First-principles data

K3NaO2 (P-3m1) | DFT-PBEsol (remark: doubtful) | length of lattice vector c 6.049 angstrom